Zn2SnSiP4 (space group I-4), substitutional Se on the P site (Se_P), on 1 of 16 sublattice sites | DFT-LDA (remark: doubtful: it includes the strain energy of another functional's geometry) | energy of substitution: 0.59 eV
Sc2In3GaN6 (space group Cm), substitutional As on the N site (As_N) (site 6 of 6), on 1 of 24 sublattice sites | mBEEF (remark: doubtful: it includes the strain energy of another functional's geometry) | energy of substitution: 3.80 eV
stannite copper cadmium germanium selenide (space group I-42m), substitutional Sn on the Cu site (Sn_Cu), on 1 of 8 sublattice sites | optB88-vdW (remark: doubtful: it includes the strain energy of another functional's geometry) | energy of substitution: 0.73 eV
CaPd12Sn3 (space group P4/mmm), substitutional Pb on the Sn site (Pb_Sn) (site 2 of 2), on 1 of 6 sublattice sites | DFT (r2SCAN) | energy of substitution: 0.73 eV